[HSE06 on r2SCAN geometries] amorphous indium-gallium oxide (2:1 In:Ga), Ga atom (bonded to 5 O; 3.13 Å from the defect) at an O vacancy holding two H (charge 0; as two H on metals; the missing O was bonded to 3 In and 1 Ga; nearest metals Ga at 1.9 Å, In at 2.2 Å, In at 2.3 Å, In at 2.5 Å and In at 3.4 Å) (remark: such values missed their lab check; a learned potential made the glass; the sign means little, as η is near 1): quadrupole coupling C_Q of ⁷¹Ga = 12.7 MHz